{"formula": "Zr2Ag(001)", "sg": "I4/mmm", "case": "17.9 Å film", "xc": "optB88-vdW", "E_vac − EF [eV]": 4.02}
{"formula": "CoAgAl2", "sg": "P4/mmm", "case": "Ni substituting for Co, under -3% of biaxial strain in the (001) plane (on the ordered crystal's own axes), 12.5% Ni", "xc": "PBEsol", "electronic DOS in a window of about ±0.4 eV centered on the Fermi energy [states/eV per atom]": 0.409, "spin polarization near the Fermi level [%]": 2.51, "largest local magnetic moment (spin contribution) [Bohr magnetons]": 0.382}